tetragonal AgPtY2 (P4/mmm, No. 123), Pt-site Al, 1 of 8 replaced
functional: r2SCAN
substitutional energy: 1.65 eV

Mg2PbSiP4 (I-4)
functional: HSE06
density ρ: 3.624 g/cc
average distance from each atom to its closest neighbor: 2.367 Å
cell length a: 5.812 Å
c: 11.06 Å
average distance between Si and its 4 nearest neighbours: 2.250 Å
average distance between Pb and its 4 nearest neighbours: 2.594 Å